DFT results

amorphous InGaZnO4, O atom (neighbours Zn at 2.04 Å (which has 4 O), In at 2.08 Å (5 O), Zn at 2.09 Å (4 O), In at 2.11 Å (5 O); 2.75 Å from the defect) at an O vacancy (charge 0; the missing O was bonded to 2 In and 1 Zn; nearest metals Zn at 1.7 Å, In at 1.8 Å, In at 2.2 Å, Zn at 2.7 Å and Zn at 3.1 Å), 1 eV broadening, energy scale calibrated to ZnO's measured peak
functional: LAK with a full core hole on r²SCAN geometries
remark: such values missed their lab check; a learned potential made the glass
O K-edge onset energy (σ = 0.25 Mb): 531.27 eV
O K-edge XAS centroid (528–548 eV): 538.54 eV
X-ray absorption peak energy Ep (O K edge, 1st of 3 peaks): 532.3 eV
photon energy of O K-edge absorption peak 2 of 3: 535.5 eV
energy of the 3rd of 3 peaks in the O K-edge XAS spectrum: 538.1 eV